Calculated properties

| Crystal | System | Functional | Remark | C_Q(²H) [MHz] | Quadrupolar asymmetry |
|---|---|---|---|---|---|
| amorphous InGaZnO_x (In/Ga/Zn molar ratio 5/1/3) | H atom (neighbours In at 1.86 Å (which has 5 O), Zn at 1.97 Å (3 O); nearest O at 2.82 and 2.92 Å) at an O vacancy holding two H (charge +2; as one H on metal and a hydroxyl; the missing O was bonded to 2 In and 2 Zn; nearest metals In at 1.9 Å, Zn at 2.1 Å, Zn at 2.2 Å, In at 2.6 Å and Zn at 3.7 Å) | r2SCAN meta-GGA | such values missed their lab check, which had only other elements; a learned potential made the glass | 0.048 | 0.10 |